ordered Cs₀.₅Rb₀.₅S₂ (I4̄2d)
functional: r²SCAN+rVV10
hole self-trapping energy: 0.60 eV
depth of the self-trapped hole's level: 1.46 eV